[r2SCAN+SOC] Au2RhSc3 [P4/mmm] (remark: doubtful): electronic density of states near the Fermi level (within about 0.2 eV) = 0.657 states/eV per atom
[DFT (PBEsol)] Sc2Co12P7 [P-6]: largest single-site spin moment (m_max) = 0.674 Bohr magnetons
[BLYP] (110)-oriented Cd2SeTe surface [I-42d], 6.7 Å thick layer: surface energy σ = 0.21 J m-2
[DFT (r2SCAN)] AsGa6N3P2 [Pm], Zn_Ga (site 4 of 6), substitution level 1/12: a-axis lattice constant = 6.258 Å, b-axis lattice constant = 3.451 Å, cell length c = 8.618 Å, average distance from the impurity site to its closest neighbour = 1.977 Å, ΔV_atom/V_atom = -0.872 %
[DD-PBE0] In2B25P27 [Imm2], close pair: calculated widest DOS gap near the Fermi level E_F = 0.924 eV, calculated E_gap (HOMO-LUMO) = 0.924 eV
[AM05] HfOTi2Zr [P4/mmm]: electronic density of states near the Fermi level (within about 0.4 eV) = 0.928 states/eV per atom
[HSE12s] La4Mg3 [Cmmm], V_Mg (q = 0) (site 1 of 2), 28-site supercell: electronic density of states near the Fermi level (within about 0.4 eV) = 1.141 states/eV per atom
[hybrid DFT (HSE06)] Al2HfPd8 [Immm], Hf_i (q = 0), 33-site supercell: electronic density of states near the Fermi level (within about 0.4 eV) = 0.232 states/eV per atom
[hybrid DFT (HSE06)] As6In8PSb [Fmm2], Sb_As (q = 0) (site 2 of 2), 32-site supercell: calculated widest DOS gap near the Fermi level E_F = 0.413 eV, calculated E_gap (HOMO-LUMO) = 0.413 eV
[DFT (r2SCAN)] NiPt6W [P4/mmm], V_W (q = 0), 32-site supercell: electronic density of states near the Fermi level (within about 0.4 eV) = 0.867 states/eV per atom, spin polarisation near the Fermi level = -22.33 %, net spin magnetisation per cell = 7.03 Bohr magnetons, largest single-site spin moment (m_max) = 1.182 Bohr magnetons
[PET-OMat-S (machine-learned potential)] CoLaSr [Cmcm]: Hill-averaged shear modulus G_H = 9.69 GPa, aggregate Young's modulus Y (VRH) = 23.72 GPa, ν (Hill average) = 0.224, speed of sound (longitudinal, polycrystalline) = 2.424 km s⁻¹, shear sound speed (polycrystalline) = 1.445 km s⁻¹, Debye temperature Θ_D from the average sound velocity = 146.9 K
[DFT (PBEsol)] potassium niobate [Amm2], Ga_Nb, substitution level 1/6: net spin magnetisation per cell = 1.907 Bohr magnetons, largest single-site spin moment (m_max) = 0.153 Bohr magnetons
[HISS] Y2CuAl3 [P3m1], (11-20) surface, 4.4 Å film: work function = 3.54 eV
[r2SCAN+D3(BJ)-ATM] Zn5S4Te [I-4], neutral H interstitial, 30-atom cell: net spin magnetisation per cell = 1 Bohr magnetons, largest single-site spin moment (m_max) = 0.399 Bohr magnetons
[DFT (PBEsol)] (10-10)-oriented Co8FeNi3 surface [P-31m], 7.4 Å thick layer: electronic density of states near the Fermi level (within about 0.2 eV) = 1.185 states/eV per atom, spin polarisation near the Fermi level = -77.99 %, largest single-site spin moment (m_max) = 2.466 Bohr magnetons
[HSE06+BSE] (100)-oriented BiCaLi surface [Pnma], 3.8 Å thick layer: binding energy of the lowest Q = 0 exciton = 0.734 eV, photon energy of the first optically allowed exciton resonance = 0.675 eV
[HSE12] GeHf2Sb [R3m], Pb_Sb, substitution level 1/13: electronic density of states near the Fermi level (within about 0.4 eV) = 0.394 states/eV per atom
[DFT (PBEsol)] (110)-oriented Se4Zr5 surface [I4/m], 21.9 Å thick layer: surface energy σ = 0.61 J m-2
[DFT (PBEsol)] AlLa9Sn2 [P4/mmm], Pb_Sn, substitution level 1/4: electronic density of states near the Fermi level (within about 0.4 eV) = 1.180 states/eV per atom
[DFT (PBEsol)] (11-20)-oriented Pb4Se4SnTe surface [R-3m], 4.3 Å thick layer: valence band maximum below the vacuum level = 4.72 eV
[SCAN] scheelite-type sodium perrhenate (remark: doubtful: it includes the strain energy of another functional's geometry): formation energy per atom = -1.92 eV/atom [measured: formation enthalpy = -1042 kJ/mol, or -1.8 eV/atom (298.15 K)]
[hybrid DFT (HSE06)] K2MnH6 [Fm-3m], (110) surface, 5.7 Å film: calculated electronic band gap = 4.59 eV
[DFT (r2SCAN)] (10-10)-oriented potassium bismuth sulfide surface [P-3m1], 14.0 Å thick layer: average distance from each atom to its closest neighbor = 2.784 Å, slab thickness d between the centres of the outermost atoms = 12.54 Å, separation of the closest pair of atoms = 2.572 Å
[DFT (PBEsol)] Ti6SiC2N2 [C2/m]: volume per atom = 11.6 Å³ per atom